DFT results

[DFT-HSE06] Mo13W2 (P-1, triclinic), neutral vacant W site, 30-atom supercell, Mo-rich conditions (remark: doubtful: it includes the strain energy of another functional's geometry): formation energy = 3.86 eV
[DFT-r2SCAN] BaNb2O6 (Pbam), Ru substituting for Nb, 1 in 8: net spin moment of the cell = 3 μB, largest spin moment on one atom = 1.657 μB
[DFT-r2SCAN] Sr5Ca3Si4 (Pm), La substituting for Sr (site 3 of 5), 1 in 10: lattice constant a = 8.052 Å, lattice constant b = 4.958 Å, lattice constant c = 9.259 Å, mean distance from the doped site to its 11 nearest neighbours = 3.585 Å, change in volume per atom = -0.775 %
[r2SCAN+rVV10] ScTaO4 (Pmn21) (remark: doubtful: it includes the strain energy of another functional's geometry): formation energy = -3.34 eV per atom
[HSEsol] ordered CrSeCl0.5I0.5 (Pmm2, orthorhombic), two-dimensional (2D) nanosheet, layer count 2: magnetic moment = 1.00 μB per atom
[r2SCAN+D3(BJ)+SOC] MoTaN (P4/nmm, tetragonal), B-on-N substitution, substituted fraction x = 1/8 (remark: doubtful): substitution energy = 1.84 eV
[HISS+SOC] SnTi2 (P63/mmc, hexagonal), Sb-on-Sn substitution, 25% Sb doping: density of states within about 0.4 eV of the Fermi level = 0.456 states/eV per atom
[vdW-DF] AlCuCo3 (P2/m, monoclinic) (remark: doubtful: it includes the strain energy of another functional's geometry): formation energy = 0.08 eV per atom
[PET-OMAD-S (machine-learned potential)] NiTa8B6 (C2/m, monoclinic), distant dopant pair: interaction energy of the pair (negative for attraction) = -0.022 eV
[PET-OMat-S+D3(BJ) (machine-learned potential)] Mo2WSe3Te3 (Cm, monoclinic): shear modulus (Hill average) = 29.16 GPa, Young's modulus (Hill average) = 74.27 GPa, Poisson's ratio (Hill average) = 0.274
[DFT-HSE06] ordered Rb0.5Li0.5Cl (P4/nmm, tetragonal), neutral Cl interstitial, 32-atom supercell, referenced to the pure elements (remark: doubtful: it includes the strain energy of another functional's geometry): formation energy = 1.41 eV
[DFT-HSE06] Cr8WNb3 (P3m1, trigonal), vanadium-on-Nb substitution (next to 12 Cr, 3 Nb and 1 W), substituted fraction x = 1/9: substitution energy = 0.32 eV
[DFT-PBEsol] Ti2Cr (I4/mmm), (101) surface, 14.5 Å film: work function = 3.52 eV
[PET-OMAD-S (machine-learned potential)] Ag3Rh2Mg4(0001) slab (P-3m1, trigonal), film thickness 8.4 Å: surface energy = 1.23 J/m²
[BLYP] Au6RuHf2(100) slab (C2/m, monoclinic), film thickness 12.0 Å: density of states within about 0.2 eV of the Fermi level = 0.465 states/eV per atom
[SevenNet-l3i5 (machine-learned potential)] Cs2TeI4(101) slab (I4/mmm, tetragonal), film thickness 6.4 Å: surface energy = 0.02 J/m²